DFT results

## MoIr$_2$Co (Amm2), neutral vacant Co site (Va$_{\mathrm{Co}}$), 32-atom cell
DFT-PBEsol results
electronic density of states near the Fermi level (within about 0.4 eV): 0.754 states/eV per atom

## C15 NbCo2 (Fd-3m), La substituting for Nb, 1 in 8
DFT (r2SCAN) results
electronic density of states near the Fermi level (within about 0.4 eV): 1.310 states/eV per atom

## Hf$_3$Zr$_3$CN$_5$ (P3m1), neutral vacant N site (Va$_{\mathrm{N}}$) (site 5 of 5), 36-atom cell
DFT (r2SCAN) results
electronic density of states near the Fermi level (within about 0.4 eV): 0.260 states/eV per atom

## SrNi$_2$Si$_2$ (I4/mmm), neutral vacant Ni site (Va$_{\mathrm{Ni}}$), 25-atom cell
DFT (r2SCAN) results
electronic density of states near the Fermi level (within about 0.4 eV): 0.532 states/eV per atom

## HfPdSn (P6$_3$mc), neutral Sn antisite on the Hf site (Sn$_{\mathrm{Hf}}$), 36-atom cell
hybrid DFT (HSE06) results
electronic density of states near the Fermi level (within about 0.4 eV): 0.197 states/eV per atom

## Ba2SrCr2O8 (R3m), neutral O vacancy (site 4 of 4), 26-atom cell
DFT (r2SCAN) results
electronic density of states near the Fermi level (within about 0.4 eV): 0.269 states/eV per atom
spin polarization around the Fermi energy: 99.84 %
total spin magnetic moment of the cell: 6 Bohr magnetons

## Ni$_4$Cu$_3$Al (Pmm2)
SOGGA results
electronic density of states near the Fermi level (within about 0.4 eV): 0.805 states/eV per atom

## HfTaB$_4$ (P6/mmm), neutral Hf antisite on the Ta site (Hf$_{\mathrm{Ta}}$), 54-atom cell
GAM results
electronic density of states near the Fermi level (within about 0.4 eV): 0.207 states/eV per atom

## Sc$_3$Pt$_2$Ag$_3$ (P31m), neutral N interstitial defect (N$_{\mathrm{i}}$), 24-atom cell
DFT (r2SCAN) results
electronic density of states near the Fermi level (within about 0.4 eV): 0.488 states/eV per atom

## T1-Mo$_5$Si$_3$, Ge on the Si site (Ge$_{\mathrm{Si}}$) (next to 8 Mo and 2 Si), 1 in 18
hybrid DFT (HSE06) results
electronic density of states near the Fermi level (within about 0.4 eV): 0.478 states/eV per atom

## SrCaN$_4$ (C2), Eu on the Sr site (Eu$_{\mathrm{Sr}}$), 1 in 4
hybrid DFT (HSE06) results
remark: doubtful: the cells may be in different spin or electronic states, so their differences needn't come from the stated change
electronic density of states near the Fermi level (within about 0.4 eV): 0.015 states/eV per atom

## SrCu$_2$Al$_3$ (Cmcm)
optPBE-vdW results
electronic density of states near the Fermi level (within about 0.4 eV): 0.247 states/eV per atom

## TiHf$_2$TaSe$_8$ (C2/m), P on the Se site (P$_{\mathrm{Se}}$) (next to 1 Hf and 2 Ta), 1 in 24
r2SCAN+D3(BJ) results
electronic density of states near the Fermi level (within about 0.4 eV): 0.323 states/eV per atom

## Sc$_4$FeGa$_3$ (P4/mmm)
DFT (r2SCAN) results
electronic density of states near the Fermi level (within about 0.4 eV): 0.371 states/eV per atom

## Ge2Si3C3 (Pm), neutral Si-on-Ge antisite (site 2 of 2), 32-atom cell
DFT (LDA) results
electronic density of states near the Fermi level (within about 0.4 eV): 0.152 states/eV per atom

## Sr2ZnGa2 (C2/m), neutral Ga vacancy (9-fold site), 30-atom cell
HISS results
electronic density of states near the Fermi level (within about 0.4 eV): 0.481 states/eV per atom

## Ti8Sn (I4/mmm), neutral Ti vacancy (next to 1 Sn and 11 Ti), 27-atom cell
BEEF-vdW results
electronic density of states near the Fermi level (within about 0.4 eV): 1.411 states/eV per atom

## SrRhZnIn (R3m), Ir substituting for Rh, 1 in 8
r2SCAN+SOC results
electronic density of states near the Fermi level (within about 0.4 eV): 0.515 states/eV per atom

## Sc$_4$AlN$_3$ (P6$_3$/mmc)
r2SCAN+rVV10 results
electronic density of states near the Fermi level (within about 0.4 eV): 0.234 states/eV per atom

## HfB2 (P-3m1)
AM05 results
electronic density of states near the Fermi level (within about 0.4 eV): 0.090 states/eV per atom

## Ca$_2$AuNi$_3$Ge$_4$ (P-4m2)
DFT (r2SCAN) results
electronic density of states near the Fermi level (within about 0.4 eV): 0.490 states/eV per atom

## BaSrTiMnSe$_6$ (P3m1)
LAK results
electronic density of states near the Fermi level (within about 0.4 eV): 0.264 states/eV per atom
spin polarization around the Fermi energy: 45.65 %
max. atomic spin moment m$_s$: 3.440 Bohr magnetons

## Ta$_{13}$W$_3$ (Amm2), neutral H interstitial defect (H$_{\mathrm{i}}$), 32-atom cell
hybrid DFT (HSE06) results
electronic density of states near the Fermi level (within about 0.4 eV): 0.871 states/eV per atom

## Mg$_4$Zn$_3$ (P6/mmm), neutral vacant Mg site (Va$_{\mathrm{Mg}}$) (14-fold site), 42-atom cell
hybrid DFT (HSE06) results
electronic density of states near the Fermi level (within about 0.4 eV): 0.298 states/eV per atom

## Ca$_2$MgZnBi$_4$ (I-4m2)
SG4 results
remark: doubtful
electronic density of states near the Fermi level (within about 0.4 eV): 0.195 states/eV per atom

## PtPd$_4$Se$_8$ (R-3m), Mo on the Pd site (Mo$_{\mathrm{Pd}}$) (site 1 of 2), 25% Mo
hybrid DFT (HSE06) results
electronic density of states near the Fermi level (within about 0.4 eV): 0.353 states/eV per atom

## Sr$_2$ScPd$_7$P$_3$ (I-4m2)
OFR2 results
electronic density of states near the Fermi level (within about 0.4 eV): 0.411 states/eV per atom

## FeCo5 (P-62m), Mn substituting for Fe, 1 in 6
DFT (r2SCAN) results
electronic density of states near the Fermi level (within about 0.4 eV): 0.959 states/eV per atom
spin polarization around the Fermi energy: -72.00 %
total spin magnetic moment of the cell: 67.83 Bohr magnetons
max. atomic spin moment m$_s$: 3.335 Bohr magnetons

## FeCo$_2$PdN (P2/m)
DFT (LDA) results
electronic density of states near the Fermi level (within about 0.4 eV): 1.079 states/eV per atom
spin polarization around the Fermi energy: -45.75 %
max. atomic spin moment m$_s$: 2.505 Bohr magnetons

## Ca$_2$HfIr$_3$ (P6$_3$/mmc), neutral vacant Ca site (Va$_{\mathrm{Ca}}$), 36-atom cell
r2SCAN+SOC results
electronic density of states near the Fermi level (within about 0.4 eV): 0.620 states/eV per atom

## UB$_2$C (R-3m), N on the C site (N$_{\mathrm{C}}$), 1 in 6
DFT (LDA) results
electronic density of states near the Fermi level (within about 0.4 eV): 1.050 states/eV per atom
spin polarization around the Fermi energy: 21.04 %
total spin magnetic moment of the cell: 7.526 Bohr magnetons
max. atomic spin moment m$_s$: 1.267 Bohr magnetons

## MnCo$_2$CuN (P2/m), Zn on the Cu site (Zn$_{\mathrm{Cu}}$), 1 in 6
hybrid DFT (HSE06) results
electronic density of states near the Fermi level (within about 0.4 eV): 0.192 states/eV per atom
spin polarization around the Fermi energy: -51.60 %
total spin magnetic moment of the cell: 43.16 Bohr magnetons
max. atomic spin moment m$_s$: 3.588 Bohr magnetons